Calculations on the polar Pca2₁ phase of ZrO₂ with 6.25 cat.% Al and 3.12 cat.% W (stress-free, one quasi-random Zr29Al2WO64 cell) with r2SCAN+rVV10 (remark: not checked against measurements) yield a lattice constant a of 5.297 Å, a lattice parameter b of 5.031 Å and a c-axis length of 5.068 Å.